r²SCAN gives GaBAs2 (space group R3m) (-0.75% biaxial strain in the (0001) plane) a calculated minimum vertical band gap of 0.671 eV.